* Ge1 In2 Ni3 (P6/mmm), on the lattice of Ni3In2Sn: SCAN+rVV10 DOS within ~0.2 eV of E$_F$ 0.444 states/eV per atom, spin polarization near the Fermi level 1.72 %, maximum site-projected spin moment 0.216 μ_B
* Al5 Co1 Nb1 Ti1 (P4/mmm): PET-OMat-S (machine-learned potential) volume per atom 15.3 Å³/atom